First-principles data

1. Zr4VCN4 [P1], neutral Zr vacancy (site 1 of 4), 30-atom cell: r2SCAN+D3(BJ)-ATM+SOC mean density of states in a window of roughly ±0.4 eV centred on E_F 0.326 states/eV per atom
2. AgCu3 [R-3m], (11-20) surface, 5.3 Å film: BEEF-vdW mean density of states in a window of roughly ±0.2 eV centred on E_F 0.339 states/eV per atom